Calculated properties

* monolayer SnGeSeTe in the SnS structure (Ge, Se above, Sn, Te below), uniform polarization reversal at fixed lattice: LDA (remark: not checked against measurements; the gap closes away from the polar form, so it's sensitive to the k-mesh) switching barrier 106.64 meV per 4-atom cell
* monolayer SnSiSeTe in the SnS structure (Si, Se above, Sn, Te below), uniform polarization reversal at fixed lattice: r²SCAN (remark: not checked against measurements; the gap closes away from the polar form, so it's sensitive to the k-mesh) switching barrier 819.70 meV per 4-atom cell